DFT results

Task: estimate the DFT (PBEsol) result for the MoW2N3 (11-20) surface (P-6m2) (d_slab = 7.1 Å).
Answer: density of states within about 0.2 eV of the Fermi level 0.583 states/eV per atom

Q: What does PBE+D3(BJ) give for a two-dimensional structure of HfTe2 (P-3m1) (2L)?
A: The density of states within about 0.2 eV of the Fermi level is 0.279 states/eV per atom.

Task: estimate the DFT (PBE) result for the (010) surface of TaWSi4 (Cmmm) (4.0 Å film).
Answer: density of states within about 0.2 eV of the Fermi level 1.065 states/eV per atom

Task: estimate the r2SCAN meta-GGA result for the (11-20) surface of TaMoC2 (P-6m2) (7.4 Å film).
Answer: density of states within about 0.2 eV of the Fermi level 0.554 states/eV per atom

Task: estimate the RPBE result for the AlGaCoRu (1 1 0) surface (P4mm) (d_slab = 8.4 Å).
Answer: density of states within about 0.2 eV of the Fermi level 1.005 states/eV per atom

Q: What does DFT-LDA give for Al2CoRu (P4/mmm)?
A: The density of states within about 0.2 eV of the Fermi level is 0.584 states/eV per atom and the mean Fermi velocity is 3.757 10⁵ m/s.

Q: What does PW91 give for the (0001) surface of D019 Fe3Ga (P63/mmc) (6.2 Å film)?
A: The density of states within about 0.2 eV of the Fermi level is 0.974 states/eV per atom, the spin polarisation near the Fermi level is -57.60 % and the largest spin moment on one atom is 2.490 μB.

Q: What does BLYP give for the (001) surface of rock-salt ScP (Fm-3m) (10.6 Å film)?
A: The density of states within about 0.2 eV of the Fermi level is 0.112 states/eV per atom.

Task: estimate the DFT (PBEsol) result for a (110) film of PtNi2 (about 8 Å thick ({100} on the underlying cubic axes)).
Answer: density of states within about 0.2 eV of the Fermi level 1.714 states/eV per atom, spin polarisation near the Fermi level -63.27 % and largest spin moment on one atom 0.712 μB

Q: What does r2SCAN meta-GGA give for Sn8AuPt (C222)?
A: The density of states within about 0.2 eV of the Fermi level is 0.347 states/eV per atom.

Q: What does DFT (PBEsol) give for a (001)-oriented film of TiLiO2 (t ≈ 8 Å, outermost Ti atoms replaced with Fe)?
A: The density of states within about 0.2 eV of the Fermi level is 0.323 states/eV per atom, the spin polarisation near the Fermi level is -64.20 % and the largest spin moment on one atom is 3.341 μB.

Q: What does DFT-LDA give for FeSn2 (I4/mcm) (remark: not the ground state)?
A: The density of states within about 0.2 eV of the Fermi level is 0.599 states/eV per atom, the spin polarisation near the Fermi level is -31.34 % and the largest spin moment on one atom is 1.427 μB.
Experiment gives it an ordered moment of 1.6 μB (tetragonal, for Fe, neutron diffraction).

Task: estimate the DFT (PBE) result for the (10-10) surface of delta′-NbN (P63/mmc) (7.7 Å film).
Answer: density of states within about 0.2 eV of the Fermi level 0.462 states/eV per atom

Task: estimate the DFT (PBE) result for Cu2Co (I4/mmm).
Answer: density of states within about 0.2 eV of the Fermi level 0.795 states/eV per atom, mean Fermi velocity 3.609 10⁵ m/s, spin polarisation near the Fermi level -61.05 % and largest spin moment on one atom 1.598 μB

Task: estimate the DFT (PBE) result for the MoTa (1 0 0) surface (Cmmm) (d_slab = 11.2 Å).
Answer: density of states within about 0.2 eV of the Fermi level 1.158 states/eV per atom

Q: What does revPBE give for the Al2Ti (0 0 1) surface (I4_1/amd) (d_slab = 12.0 Å)?
A: The density of states within about 0.2 eV of the Fermi level is 0.448 states/eV per atom.

Q: What does DFT (PBEsol) give for the (0001) surface of Ta2MoCo9 (R-3m) (18.4 Å film)?
A: The density of states within about 0.2 eV of the Fermi level is 1.197 states/eV per atom.

Task: estimate the DFT (PBE) result for a (10-10)-oriented film of Ru (t ≈ 12 Å, outermost Ru atoms replaced with Ir).
Answer: density of states within about 0.2 eV of the Fermi level 1.094 states/eV per atom

Task: estimate the PBE+D3(BJ) result for LaCu2Sn2 (P4/nmm) (remark: doubtful).
Answer: density of states within about 0.2 eV of the Fermi level 0.318 states/eV per atom

Q: What does r2SCAN+D3(BJ)-ATM give for Ti2CN (R-3m)?
A: The density of states within about 0.2 eV of the Fermi level is 0.319 states/eV per atom and the mean Fermi velocity is 6.219 10⁵ m/s.

Q: What does DFT (PBEsol) give for Ta2NbC3 (I4/mmm)?
A: The density of states within about 0.2 eV of the Fermi level is 0.283 states/eV per atom.

Task: estimate the DFT (PBE) result for the rock salt SiC (0 0 1) surface (d_slab = 12.2 Å).
Answer: density of states within about 0.2 eV of the Fermi level 0.240 states/eV per atom

Q: What does LDA (VWN) give for ordered Hf0.5Zr0.5N (P4/mmm)?
A: The density of states within about 0.2 eV of the Fermi level is 0.311 states/eV per atom and the mean Fermi velocity is 10.22 10⁵ m/s.

Q: What does DFT (PBE) give for PdPtGe2 (Pmn2_1)?
A: The density of states within about 0.2 eV of the Fermi level is 0.254 states/eV per atom.

Task: estimate the rev-vdW-DF2 result for a two-dimensional structure of YCl (R-3m) (1-layer slab).
Answer: density of states within about 0.2 eV of the Fermi level 1.644 states/eV per atom

Task: estimate the DFT (PBEsol) result for the Pd3Na (1 0 0) surface (I4/mmm) (d_slab = 7.9 Å) (remark: doubtful).
Answer: density of states within about 0.2 eV of the Fermi level 0.893 states/eV per atom

Q: What does DFT (PBE) give for ordered Hf0.5Zr0.5SeTe (C2/m)?
A: The density of states within about 0.2 eV of the Fermi level is 0.195 states/eV per atom.

Q: What does DFT (PBEsol) give for a (001)-oriented film of CuTi (t ≈ 12 Å, outermost Ti atoms replaced with W)?
A: The density of states within about 0.2 eV of the Fermi level is 0.929 states/eV per atom.

Task: estimate the DFT (PBE) result for a (0001) film of Ag (about 7 Å thick, with Au for the outermost Ag).
Answer: density of states within about 0.2 eV of the Fermi level 0.302 states/eV per atom

Q: What does DFT (PBE) give for the ordered W0.75Mo0.25 (0 1 0) surface (Cmmm) (d_slab = 4.5 Å)?
A: The density of states within about 0.2 eV of the Fermi level is 0.990 states/eV per atom.

Q: What does AM05 give for the δ-TiH2 (1 1 0) surface (d_slab = 13.9 Å)?
A: The density of states within about 0.2 eV of the Fermi level is 0.532 states/eV per atom.

Task: estimate the DFT (PBEsol) result for the (001) surface of rock-salt InN (Fm-3m) (14.0 Å film) (remark: doubtful).
Answer: density of states within about 0.2 eV of the Fermi level 0.061 states/eV per atom